Relaxed structures from a DFT study of N on Si's site at the Si core of the Frank partial of vacancy type in SiC (P63mc)

They can include metastable forms and reference structures, such as a clean host or a free molecule. Learned potentials proposed many of the starting structures, and made any amorphous part.

The defect in the dipole's cell (C360NSi359, net moment 1 μB), relaxed in r2SCAN:
720
Lattice="15.9459 -19.0004 0.0069 16.0182 19.0004 0.1043 0 0 12.3107" pbc="T T T"
Si 19.475 -8.433 0.046
C 14.198 -6.488 0.048
C 19.489 -6.545 0.066
Si 15.984 -5.929 0.064
Si 21.243 -5.866 0.072
C 16.037 -4.059 0.097
C 21.284 -4.001 0.074
C 10.709 -3.708 0.065
Si 17.801 -3.436 0.1
Si 12.55 -3.336 0.099
Si 23.019 -3.315 0.078
C 17.879 -1.566 0.134
Si 16.138 -0.934 0.148
Si 21.38 -0.915 0.12
C 8.989 2.864 0.118
C 19.498 3.414 0.139
Si 21.257 3.975 0.129
Si 16.035 4.056 0.142
C 10.689 5.606 0.114
Si 7.118 5.745 0.066
C 21.28 5.841 0.1
C 16.011 5.931 0.117
Si 12.458 6.376 0.115
Si 17.773 6.569 0.108
C 7.127 7.654 0.064
C 12.466 8.257 0.095
C 17.767 8.463 0.088
Si 10.659 8.681 0.086
Si 15.991 9.08 0.088
C 10.658 10.566 0.064
C 12.693 -1.511 0.179
Si 10.981 -0.87 0.231
C 16.126 0.93 0.175
C 21.282 0.906 0.237
Si 19.547 1.542 0.185
Si 14.391 1.551 0.196
C 14.295 3.411 0.155
Si 10.735 3.746 0.15
C 11.043 0.918 0.288
Si 9.223 1.023 0.395
Si 6.354 0.229 1.223
C 4.49 -0.358 1.348
C 7.996 -3.318 1.406
C 2.619 -2.902 1.449
Si 4.451 -2.307 1.42
Si 0.787 0.324 1.434
C 25.287 0.456 1.441
C 16.783 -16.753 1.475
C 18.619 -14.2 1.521
C 13.237 -14.037 1.508
Si 15.033 -13.487 1.517
Si 20.407 -13.518 1.547
C 15.044 -11.569 1.544
C 9.731 -11.103 1.522
Si 13.286 -10.823 1.538
C 7.943 -8.39 1.503
Si 11.513 -8.148 1.539
C 6.161 -5.676 1.478
Si 7.968 -5.226 1.463
C 29.047 -2.927 1.546
Si 27.195 0.535 1.526
C 6.349 2.285 1.48
Si 2.664 2.877 1.472
Si 14.946 16.761 1.549
C 20.403 -11.586 1.572
Si 18.608 -10.996 1.561
C 18.6 -9.095 1.579
C 13.266 -8.93 1.555
C 23.923 -8.747 1.602
Si 16.831 -8.456 1.575
Si 22.116 -8.308 1.596
C 16.849 -6.567 1.599
C 22.116 -6.44 1.61
C 11.52 -6.265 1.556
Si 18.614 -5.937 1.608
Si 13.34 -5.832 1.589
Si 23.858 -5.717 1.609
C 18.661 -4.065 1.629
C 13.401 -3.983 1.633
C 23.833 -3.901 1.613
Si 15.186 -3.417 1.642
Si 20.412 -3.403 1.631
Si 9.816 -3.012 1.607
Si 25.449 -2.959 1.564
Si 24.229 -1.076 1.58
C 30.891 -0.304 1.553
C 27.374 2.52 1.578
Si 29.191 3.028 1.587
Si 8.039 3.307 1.631
Si 23.885 3.777 1.582
C 8.03 5.219 1.617
C 23.938 5.632 1.594
C 18.643 5.929 1.649
Si 25.756 5.996 1.609
Si 9.778 6.098 1.645
Si 20.419 6.501 1.637
C 9.797 7.984 1.628
Si 7.982 8.373 1.606
C 15.118 8.429 1.631
C 20.417 8.386 1.62
Si 23.994 8.718 1.611
Si 13.325 8.949 1.629
Si 18.655 9.075 1.623
C 13.307 10.856 1.607
C 18.637 10.976 1.606
Si 11.499 11.317 1.592
Si 22.2 11.412 1.603
Si 16.854 11.635 1.605
C 11.467 13.258 1.565
C 16.832 13.558 1.587
Si 13.198 14.103 1.575
Si 18.632 14.174 1.579
C 15.281 -1.554 1.686
C 20.51 -1.548 1.656
Si 13.553 -0.915 1.715
Si 18.743 -0.936 1.672
C 13.568 0.927 1.746
C 18.695 0.925 1.716
Si 16.961 1.561 1.71
C 11.68 3.322 1.701
C 22.098 3.348 1.671
C 16.898 3.438 1.683
Si 13.412 3.991 1.69
Si 18.647 4.051 1.675
C 13.371 5.844 1.658
Si 15.126 6.539 1.652
C 9.95 -1.18 1.8
Si 11.829 1.507 1.801
Si 22.184 1.495 1.816
C 8.764 -0.07 2.044
C 7.281 -0.561 2.609
Si 7.177 -2.512 2.9
Si 3.563 0.304 2.921
Si 24.473 1.271 2.932
C 14.045 -16.69 3.016
Si 15.874 -16.097 3.021
Si 8.845 -7.852 3.042
C 8.832 -5.951 3.02
Si 5.308 -4.949 3.009
C 5.34 -3.004 2.97
C 1.714 -0.325 2.962
C 3.586 2.237 3.002
Si 5.404 2.907 3.027
C 15.916 -14.171 3.051
Si 17.714 -13.556 3.064
Si 12.384 -13.297 3.051
C 17.719 -11.636 3.093
C 12.386 -11.383 3.073
Si 15.943 -10.969 3.088
Si 21.264 -10.886 3.121
Si 10.637 -10.571 3.063
C 15.937 -9.073 3.108
C 21.252 -8.998 3.129
C 10.6 -8.678 3.072
Si 14.178 -8.366 3.1
Si 19.472 -8.436 3.125
Si 24.796 -8.039 3.143
C 14.198 -6.487 3.125
C 19.481 -6.548 3.146
C 24.795 -6.168 3.141
Si 15.984 -5.929 3.142
Si 10.661 -5.572 3.095
Si 26.507 -5.251 3.132
C 10.71 -3.708 3.143
Si 22.985 -3.312 3.148
C 26.479 -3.324 3.103
Si 28.141 -2.315 3.106
C 23.151 -1.421 3.125
C 28.069 -0.267 3.075
Si 29.961 0.359 3.094
C 24.708 3.094 3.11
Si 26.547 3.323 3.125
C 5.384 4.872 3.079
C 26.607 5.247 3.146
Si 7.118 5.745 3.143
Si 23.079 6.318 3.144
C 7.127 7.654 3.142
C 23.078 8.197 3.149
C 10.661 10.576 3.14
C 21.301 10.844 3.144
C 15.966 10.987 3.147
Si 14.166 11.562 3.143
Si 19.535 11.585 3.142
C 14.127 13.506 3.122
C 19.521 13.507 3.122
Si 15.914 14.192 3.12
C 15.876 16.12 3.097
Si 17.713 16.752 3.087
Si 21.233 -5.867 3.151
C 16.037 -4.059 3.173
C 21.253 -4.003 3.168
Si 17.802 -3.437 3.176
Si 12.551 -3.336 3.177
C 17.881 -1.566 3.208
Si 16.139 -0.934 3.224
Si 21.355 -0.906 3.211
C 8.989 2.865 3.195
C 14.295 3.411 3.232
C 19.494 3.419 3.217
Si 10.735 3.746 3.228
Si 21.255 3.978 3.207
Si 16.035 4.057 3.22
C 10.689 5.607 3.191
C 21.279 5.843 3.177
C 16.01 5.932 3.194
Si 12.458 6.378 3.193
Si 17.773 6.57 3.185
C 12.467 8.259 3.172
C 17.766 8.464 3.165
Si 10.66 8.688 3.162
Si 21.322 8.95 3.155
Si 15.989 9.081 3.166
C 12.694 -1.511 3.257
Si 10.982 -0.871 3.309
C 16.125 0.93 3.251
C 21.259 0.915 3.319
Si 19.535 1.548 3.264
Si 14.39 1.551 3.273
C 11.044 0.918 3.366
Si 9.224 1.023 3.473
Si 6.353 0.229 4.301
C 4.489 -0.358 4.426
Si 7.968 -5.226 4.54
C 7.996 -3.318 4.484
C 2.612 -2.901 4.526
Si 4.448 -2.307 4.498
Si 0.786 0.325 4.512
C 25.275 0.463 4.509
C 16.784 -16.752 4.553
C 18.619 -14.2 4.599
C 13.237 -14.036 4.585
Si 15.033 -13.487 4.595
Si 20.407 -13.519 4.626
C 15.044 -11.568 4.622
C 9.732 -11.101 4.599
Si 18.608 -10.997 4.64
Si 13.287 -10.822 4.616
C 13.267 -8.929 4.633
C 7.943 -8.39 4.581
Si 11.513 -8.148 4.617
C 11.521 -6.265 4.634
C 6.161 -5.676 4.555
Si 24.222 -1.08 4.641
C 30.893 -0.303 4.631
Si 27.188 0.533 4.6
C 6.349 2.285 4.557
Si 2.664 2.877 4.55
Si 14.955 16.761 4.642
C 20.402 -11.589 4.651
C 18.599 -9.097 4.658
C 23.923 -8.747 4.679
Si 16.829 -8.457 4.654
Si 22.117 -8.307 4.673
C 16.845 -6.568 4.678
C 22.116 -6.439 4.686
Si 18.609 -5.938 4.687
Si 13.341 -5.832 4.667
Si 23.86 -5.71 4.68
C 18.647 -4.066 4.712
C 13.403 -3.982 4.711
C 23.842 -3.891 4.68
Si 15.189 -3.417 4.72
Si 20.394 -3.404 4.712
Si 9.817 -3.012 4.685
Si 25.482 -2.958 4.676
C 29.088 -2.924 4.656
C 20.49 -1.548 4.743
C 27.373 2.521 4.656
Si 29.189 3.028 4.664
Si 8.039 3.307 4.708
C 22.097 3.353 4.749
Si 23.883 3.79 4.667
C 8.03 5.219 4.695
C 23.937 5.641 4.676
C 13.372 5.844 4.736
C 18.642 5.931 4.728
Si 25.756 5.999 4.687
Si 9.778 6.1 4.722
Si 15.126 6.539 4.73
Si 20.42 6.501 4.716
C 9.798 7.988 4.705
Si 7.982 8.374 4.683
C 15.12 8.427 4.709
C 20.417 8.387 4.698
Si 23.994 8.717 4.69
Si 13.327 8.948 4.707
Si 18.654 9.075 4.7
C 13.312 10.852 4.687
C 18.636 10.977 4.684
Si 11.505 11.311 4.681
Si 22.2 11.412 4.68
Si 16.851 11.636 4.683
C 11.481 13.231 4.671
C 16.826 13.56 4.664
Si 13.204 14.102 4.665
Si 18.628 14.174 4.656
C 15.284 -1.553 4.764
Si 13.555 -0.915 4.793
Si 18.733 -0.935 4.754
C 13.569 0.927 4.824
C 18.686 0.927 4.795
Si 16.956 1.562 4.789
C 11.68 3.322 4.779
C 16.896 3.44 4.761
Si 13.412 3.991 4.767
Si 18.645 4.053 4.753
C 9.95 -1.18 4.877
Si 11.83 1.507 4.879
Si 22.176 1.498 4.889
C 8.764 -0.069 5.121
C 7.281 -0.561 5.687
C 5.339 -3.004 6.046
Si 7.177 -2.512 5.977
C 1.714 -0.325 6.04
Si 3.563 0.304 5.999
Si 24.468 1.268 6.01
C 14.045 -16.69 6.093
Si 15.874 -16.097 6.098
C 15.916 -14.172 6.129
Si 17.714 -13.556 6.142
Si 12.384 -13.297 6.128
Si 10.637 -10.572 6.142
Si 8.845 -7.852 6.12
C 8.832 -5.951 6.097
Si 5.308 -4.949 6.086
C 3.586 2.237 6.08
Si 5.404 2.907 6.105
C 17.719 -11.636 6.172
C 12.386 -11.383 6.151
Si 15.943 -10.969 6.166
Si 21.264 -10.887 6.199
C 15.937 -9.073 6.187
C 21.252 -8.998 6.206
C 10.6 -8.679 6.15
Si 14.178 -8.366 6.179
Si 19.472 -8.436 6.202
Si 24.796 -8.04 6.219
C 14.198 -6.487 6.204
C 19.481 -6.548 6.223
C 24.795 -6.169 6.218
Si 15.984 -5.929 6.221
Si 21.233 -5.867 6.225
Si 10.661 -5.572 6.172
Si 26.507 -5.251 6.223
C 21.253 -4.003 6.243
C 10.71 -3.708 6.22
Si 22.984 -3.312 6.212
C 26.479 -3.323 6.243
Si 28.142 -2.315 6.2
C 23.15 -1.42 6.203
C 28.069 -0.267 6.154
Si 29.961 0.359 6.17
C 24.708 3.092 6.189
Si 26.546 3.322 6.202
C 5.384 4.872 6.158
C 26.606 5.246 6.223
Si 7.118 5.745 6.221
Si 23.079 6.317 6.226
C 7.127 7.654 6.219
C 23.078 8.196 6.229
C 17.766 8.464 6.244
Si 10.66 8.688 6.243
Si 21.322 8.95 6.234
Si 15.989 9.081 6.244
C 10.662 10.576 6.226
C 21.301 10.844 6.222
C 15.966 10.987 6.226
Si 14.166 11.562 6.224
Si 19.535 11.585 6.219
C 14.128 13.506 6.212
C 19.521 13.507 6.199
Si 15.915 14.192 6.203
C 15.877 16.12 6.189
Si 17.714 16.752 6.171
C 16.037 -4.059 6.256
Si 17.802 -3.437 6.26
Si 12.551 -3.336 6.254
C 17.881 -1.566 6.294
C 12.694 -1.51 6.334
Si 16.139 -0.934 6.306
Si 21.353 -0.906 6.285
C 16.124 0.93 6.332
Si 19.531 1.548 6.34
C 8.99 2.865 6.273
C 14.295 3.411 6.311
C 19.493 3.419 6.294
Si 10.735 3.746 6.305
Si 21.255 3.977 6.286
Si 16.034 4.057 6.298
C 10.689 5.607 6.268
C 21.279 5.843 6.257
C 16.01 5.933 6.272
Si 12.458 6.378 6.27
Si 17.773 6.57 6.264
C 12.467 8.259 6.25
Si 10.982 -0.871 6.386
C 11.044 0.918 6.444
C 21.253 0.914 6.392
Si 14.39 1.551 6.352
Si 9.224 1.023 6.55
Si 6.354 0.229 7.378
C 4.49 -0.358 7.503
C 16.783 -16.753 7.631
C 6.161 -5.676 7.632
Si 7.968 -5.226 7.618
C 7.996 -3.318 7.561
C 2.619 -2.902 7.604
Si 4.452 -2.307 7.575
Si 0.787 0.324 7.589
C 25.289 0.455 7.58
C 6.349 2.285 7.635
Si 2.664 2.877 7.628
C 18.619 -14.2 7.677
C 13.236 -14.037 7.663
Si 15.033 -13.487 7.673
Si 20.407 -13.518 7.704
C 15.043 -11.569 7.7
C 20.403 -11.586 7.73
C 9.731 -11.103 7.677
Si 18.608 -10.996 7.718
Si 13.286 -10.823 7.694
C 18.6 -9.096 7.737
C 13.266 -8.93 7.711
Si 16.831 -8.456 7.732
C 7.943 -8.39 7.658
Si 22.116 -8.308 7.749
Si 11.513 -8.148 7.695
C 11.52 -6.265 7.712
Si 13.34 -5.832 7.745
C 23.832 -3.902 7.746
Si 24.227 -1.076 7.705
C 30.891 -0.304 7.71
Si 27.195 0.534 7.676
C 27.374 2.519 7.733
Si 29.19 3.027 7.741
Si 23.886 3.773 7.75
C 16.832 13.558 7.742
Si 18.632 14.173 7.734
Si 14.947 16.762 7.734
C 23.923 -8.747 7.756
C 16.849 -6.567 7.757
C 22.116 -6.44 7.761
Si 18.614 -5.937 7.766
Si 23.858 -5.718 7.751
C 18.661 -4.065 7.796
C 13.401 -3.983 7.789
Si 15.186 -3.417 7.799
Si 20.412 -3.404 7.793
Si 9.817 -3.012 7.762
Si 25.448 -2.958 7.787
C 29.05 -2.927 7.765
C 15.281 -1.553 7.843
C 20.509 -1.548 7.831
Si 18.742 -0.936 7.836
Si 8.039 3.307 7.786
C 22.099 3.345 7.827
C 16.897 3.438 7.839
Si 13.412 3.991 7.845
Si 18.646 4.051 7.831
C 8.03 5.219 7.772
C 23.938 5.629 7.759
C 13.372 5.844 7.813
C 18.642 5.929 7.806
Si 25.756 5.995 7.766
Si 9.778 6.098 7.799
Si 15.126 6.539 7.808
Si 20.419 6.5 7.794
C 9.797 7.984 7.782
Si 7.982 8.373 7.76
C 15.118 8.429 7.787
C 20.417 8.386 7.776
Si 23.994 8.717 7.768
Si 13.325 8.949 7.785
Si 18.655 9.075 7.778
C 13.307 10.856 7.766
C 18.637 10.976 7.762
Si 11.499 11.317 7.77
Si 22.2 11.412 7.758
Si 16.854 11.635 7.76
C 11.468 13.259 7.776
Si 13.198 14.103 7.754
Si 13.553 -0.915 7.871
C 13.569 0.927 7.902
C 18.691 0.925 7.875
Si 16.959 1.561 7.868
C 11.68 3.322 7.856
C 9.95 -1.18 7.955
Si 11.829 1.507 7.957
Si 22.182 1.488 7.954
C 8.764 -0.069 8.199
C 7.282 -0.561 8.764
C 5.341 -3.004 9.124
Si 7.178 -2.512 9.055
C 1.717 -0.324 9.117
Si 3.565 0.305 9.076
Si 24.474 1.219 9.093
C 14.045 -16.69 9.171
Si 15.875 -16.096 9.176
C 15.916 -14.172 9.207
Si 17.714 -13.556 9.22
Si 12.381 -13.301 9.206
C 17.718 -11.636 9.25
C 12.384 -11.386 9.228
Si 15.943 -10.969 9.244
Si 10.636 -10.573 9.219
C 10.6 -8.679 9.228
Si 8.845 -7.852 9.197
C 8.831 -5.951 9.175
Si 10.66 -5.572 9.25
Si 5.309 -4.949 9.164
C 28.075 -0.258 9.236
Si 29.967 0.361 9.248
C 3.587 2.237 9.158
Si 5.405 2.907 9.183
C 5.384 4.871 9.235
Si 17.721 16.752 9.245
Si 21.266 -10.883 9.278
C 15.937 -9.073 9.264
C 21.256 -8.99 9.287
Si 14.178 -8.366 9.257
Si 19.475 -8.434 9.281
Si 24.794 -8.048 9.298
C 14.198 -6.488 9.282
C 19.489 -6.545 9.304
C 24.79 -6.175 9.295
Si 15.984 -5.929 9.298
Si 21.243 -5.866 9.303
Si 26.478 -5.253 9.335
C 16.037 -4.059 9.332
C 21.284 -4.002 9.336
C 10.709 -3.708 9.298
Si 17.801 -3.436 9.336
Si 12.55 -3.336 9.332
Si 23.016 -3.316 9.28
Si 28.109 -2.288 9.322
C 23.204 -1.449 9.298
C 24.71 3.054 9.279
Si 26.546 3.312 9.28
C 26.603 5.238 9.301
C 10.689 5.606 9.346
Si 7.118 5.745 9.298
C 21.28 5.84 9.334
C 16.011 5.931 9.349
Si 23.079 6.316 9.302
Si 12.459 6.376 9.348
Si 17.773 6.569 9.342
C 7.127 7.654 9.297
C 23.078 8.196 9.305
C 12.466 8.257 9.328
C 17.766 8.463 9.321
Si 10.659 8.681 9.319
Si 21.322 8.95 9.311
Si 15.991 9.08 9.322
C 10.658 10.566 9.302
C 21.302 10.843 9.299
C 15.969 10.985 9.303
Si 14.171 11.558 9.301
Si 19.536 11.585 9.297
C 14.138 13.501 9.286
C 19.523 13.506 9.277
Si 15.922 14.19 9.279
C 15.892 16.119 9.262
C 17.88 -1.566 9.37
C 12.693 -1.511 9.412
Si 16.138 -0.934 9.382
Si 21.377 -0.916 9.376
C 16.125 0.93 9.41
Si 19.544 1.542 9.417
Si 14.391 1.55 9.43
C 8.989 2.864 9.351
C 14.295 3.411 9.388
C 19.497 3.414 9.372
Si 10.735 3.746 9.383
Si 21.258 3.974 9.363
Si 16.035 4.056 9.376
C 26.314 -3.294 9.479
Si 10.981 -0.87 9.464
C 11.043 0.918 9.521
C 21.274 0.904 9.47
Si 9.223 1.023 9.628
Si 6.354 0.229 10.456
C 7.996 -3.318 10.639
C 4.49 -0.358 10.581
C 16.785 -16.752 10.708
C 13.234 -14.04 10.74
Si 15.032 -13.489 10.75
C 7.943 -8.39 10.736
C 6.162 -5.676 10.71
Si 7.968 -5.226 10.696
C 2.621 -2.901 10.682
Si 4.453 -2.306 10.653
Si 0.79 0.326 10.667
C 25.322 0.324 10.674
C 6.349 2.285 10.712
Si 2.665 2.878 10.705
C 18.619 -14.2 10.755
Si 20.407 -13.518 10.781
C 15.043 -11.57 10.777
C 20.403 -11.587 10.807
C 9.731 -11.104 10.755
Si 18.608 -10.996 10.795
Si 13.285 -10.824 10.771
C 18.6 -9.095 10.813
C 13.266 -8.93 10.788
C 23.925 -8.749 10.834
Si 16.83 -8.456 10.809
Si 22.127 -8.295 10.828
Si 11.513 -8.148 10.773
C 16.849 -6.567 10.834
C 22.141 -6.408 10.841
C 11.52 -6.265 10.789
Si 18.614 -5.936 10.843
Si 13.34 -5.832 10.822
Si 23.903 -5.693 10.835
C 23.989 -3.809 10.832
Si 9.816 -3.012 10.84
N 25.379 -2.981 10.829
C 29.095 -2.925 10.811
Si 24.285 -1.229 10.796
C 30.896 -0.303 10.787
Si 27.209 0.529 10.759
C 27.37 2.512 10.811
Si 29.19 3.025 10.819
Si 23.886 3.776 10.822
C 8.03 5.218 10.85
C 23.937 5.63 10.832
Si 25.755 5.994 10.843
Si 7.981 8.37 10.838
Si 23.994 8.717 10.845
C 13.315 10.845 10.842
C 18.638 10.975 10.839
Si 11.508 11.296 10.837
Si 22.2 11.412 10.836
Si 16.855 11.634 10.838
C 11.488 13.212 10.826
C 16.835 13.558 10.82
Si 13.209 14.094 10.82
Si 18.634 14.173 10.812
Si 14.966 16.762 10.797
C 18.657 -4.064 10.868
C 13.4 -3.983 10.866
Si 15.186 -3.417 10.876
Si 20.406 -3.404 10.867
C 15.281 -1.554 10.92
C 20.503 -1.55 10.9
Si 13.553 -0.915 10.949
Si 18.739 -0.936 10.91
Si 16.962 1.561 10.945
Si 8.038 3.306 10.864
C 11.68 3.322 10.934
C 22.101 3.344 10.904
C 16.898 3.438 10.917
Si 13.412 3.991 10.923
Si 18.648 4.049 10.908
C 13.372 5.843 10.891
C 18.643 5.928 10.883
Si 9.777 6.096 10.877
Si 15.127 6.537 10.885
Si 20.42 6.499 10.87
C 9.796 7.982 10.86
C 15.121 8.425 10.864
C 20.417 8.386 10.853
Si 13.329 8.943 10.862
Si 18.655 9.074 10.856
C 9.95 -1.18 11.032
C 13.568 0.927 10.979
C 18.697 0.925 10.952
Si 11.829 1.507 11.035
Si 22.196 1.49 11.034
C 8.764 -0.069 11.277
C 7.281 -0.561 11.842
Si 7.178 -2.512 12.133
C 14.045 -16.69 12.249
Si 5.309 -4.949 12.242
C 26.313 -3.29 12.173
C 5.341 -3.004 12.203
C 1.717 -0.324 12.195
Si 3.565 0.305 12.154
Si 24.486 1.217 12.156
C 3.587 2.237 12.235
Si 15.875 -16.096 12.253
C 15.916 -14.172 12.284
Si 17.714 -13.556 12.297
Si 12.382 -13.3 12.284
C 17.718 -11.636 12.326
C 12.384 -11.385 12.306
Si 15.943 -10.969 12.321
Si 10.636 -10.573 12.296
C 15.937 -9.073 12.341
C 10.6 -8.679 12.305
Si 14.178 -8.366 12.334
Si 8.845 -7.852 12.275
C 8.831 -5.951 12.253
Si 10.66 -5.572 12.328
Si 26.478 -5.252 12.329
Si 28.106 -2.289 12.293
C 23.211 -1.445 12.34
C 28.075 -0.259 12.304
Si 29.967 0.361 12.326
Si 5.404 2.907 12.26
C 24.712 3.058 12.332
C 5.384 4.872 12.313
C 15.891 16.119 12.335
Si 17.721 16.752 12.323
Si 21.266 -10.883 12.352
C 21.256 -8.99 12.358
Si 24.794 -8.047 12.374
C 24.79 -6.174 12.374
Si 26.547 3.314 12.357
C 26.604 5.24 12.379
Si 23.079 6.317 12.377
C 23.077 8.197 12.382
Si 21.322 8.95 12.388
C 21.302 10.844 12.377
C 15.969 10.985 12.38
Si 14.17 11.558 12.376
Si 19.536 11.585 12.375
C 14.138 13.501 12.359
C 19.523 13.506 12.355
Si 15.922 14.19 12.355
